Calculated properties

| crystal | system | method | remark | intensity-weighted ⟨ν̃_harm⟩ [1/cm] |
|---|---|---|---|---|
| α-cristobalite SiO2(101) with 4.9 single silanols per nm² | band of the bend of OH bonded to Si (mixed with the Si-O stretch of OH bonded to Si; motion of the slab's own bonds; the lower in wavenumber of 2 such; 2 modes per cell) at the reacting site before the step O-HfCl3* + Me2NNH2 → O-HfCl2(NHNMe2)* + HCl (earlier: HfCl4 binds at O-H and loses Cl as HCl), 1.6 nm² cell | r2SCAN+rVV10 | such values missed their lab check in r2SCAN+rVV10; less sure, as it couples to atoms that were held | 860 |